Calculated properties

r²SCAN predicts that K3Os2O7 in I4/mmm, no. 139 has a formation energy from the elements of -1.50 eV/atom.
r²SCAN+U gives CdHfF6 in Fm-3m, no. 225 a formation energy from the elements of -3.48 eV/atom.